DFT results

1. BiLa₆As₅ (C2/m, No. 12): hybrid DFT (HSE06) computed electronic band gap 0.00 eV
2. CoFe₄ (I4/mmm, No. 139): DFT (r2SCAN) computed electronic band gap 0.00 eV
3. C₁₆H₁₅N₃O₂ (P1̄, No. 2): r2SCAN+rVV10 computed electronic band gap 2.17 eV
4. CaIn3Bi4 (C2/m): r2SCAN+rVV10 computed electronic band gap 0.00 eV